Calculations on gold on the aluminum site in aluminium nitride (AlN) (charge +1, spin 3/2, about C3v symmetry, nucleus: N with 3 Al at 1.89 to 1.90 Å and 1 Au at 2.12 Å, 2.12 Å from the atom with the most spin) with r2SCAN on HSE06 geometries (remark: in a test radical the isotropic part was over 25% off the all-electron value) yield an isotropic ¹⁴N hfcc of 9.71 MHz and a dipolar hyperfine coupling T of ¹⁴N (A∥ = A$_{iso}$ + 2T) of 5.34 MHz.
With DD-PBE0 on HSE06 geometries, we obtain for B on Ga's site next to Zn on Ga's site in wurtzite GaN (P63mc) (charge 0, spin 1/2, about C1 symmetry, nucleus: N with 3 Ga at 1.93 to 1.94 Å, with the most spin) an isotropic ¹⁴N hfcc of 28.8 MHz, a dipolar hyperfine coupling T of ¹⁴N (A∥ = A$_{iso}$ + 2T) of 36.9 MHz, an e²Qq/h (¹⁴N) of 4.35 MHz and a spin density integrated over the atom's Voronoi cell of 0.804 electrons.
Calculations on a vacancy of B next to interstitial H in BN (F-43m) (charge -1, spin 1/2, about Cs symmetry, nucleus: N with 3 B at 1.52 to 1.53 Å, with the most spin) with r2SCAN on HSE06 geometries (remark: in a test radical the isotropic part was over 25% off the all-electron value) yield an isotropic ¹⁴N hfcc of 56.5 MHz and a dipolar hyperfine coupling T of ¹⁴N (A∥ = A$_{iso}$ + 2T) of 31.6 MHz.